trigonal ordered Mg0.75Zn0.25O (P3m1), [0001] axis strained uniaxially by -1%
functional: BLYP
E_strain: 0.639 meV/atom
uniaxial stress (tension positive): -1.594 GPa

argutite (germanium dioxide), [110] axis strained uniaxially by +1.6%
functional: PET-OMAD-S+D3(BJ) (machine-learned potential)
E_strain: 3.076 meV/atom
uniaxial stress (tension positive): 6.487 GPa

2H-zinc sulfide, [0001], [1-100] shear strain component = +1.5%
functional: SG4
E_strain: 0.376 meV/atom
stress in shear: 0.408 GPa

tetragonal MgBeGe2P4 (I-4), biaxial ε_∥ = -2.4%, (001) plane
functional: DFT (r2SCAN)
E_strain: 9.458 meV/atom
mean in-plane stress σ_∥ (positive = tensile): -3.307 GPa

tetragonal CsSrH2F (P4/mmm), biaxial ε_∥ = +2%, (001) plane
functional: OFR2
E_strain: 1.886 meV/atom
mean in-plane stress σ_∥ (positive = tensile): 0.975 GPa

H4NBr phase III, [100] axis strained uniaxially by +0.75%
functional: r2SCAN+D3(BJ)
E_strain: 0.046 meV/atom
uniaxial stress (tension positive): 0.180 GPa

monoclinic Sr2Ca2Mg2AsP3 (Cm), [001], [010] shear strain component = +1.5%
functional: DFT-PBEsol
E_strain: 0.685 meV/atom
stress in shear: 0.597 GPa

scheelite-type calcium molybdate, +2% [001] uniaxial strain, lateral dimensions fixed
functional: DFT (r2SCAN)
E_strain: 2.028 meV/atom
uniaxial stress (tension positive): 2.440 GPa